First-principles data

* tetragonal Y₂IrAu₂ [I4/mmm]: r2SCAN+rVV10 ρ 12.57 g/cm^3, energy above the convex hull of competing phases 59 meV/atom, cohesive energy per atom 5.63 eV atom⁻¹, DOS at E_F 0.39 per eV per atom
* CsPdBr3 [P21/c]: r2SCAN+rVV10 ρ 4.74 g/cm^3, energy above the convex hull of competing phases 54 meV/atom, cohesive energy per atom 3.00 eV atom⁻¹
* monoclinic Cs₃SbO₄ [P2₁/m]: r²SCAN ρ 4.78 g/cm^3, energy above the convex hull of competing phases -168 meV/atom, cohesive energy per atom 3.70 eV atom⁻¹
* cubic Gd₄Ir₃Pd [Im3̄m]: r²SCAN ρ 13.09 g/cm^3, energy above the convex hull of competing phases 11 meV/atom, cohesive energy per atom 5.99 eV atom⁻¹, DOS at E_F 0.36 per eV per atom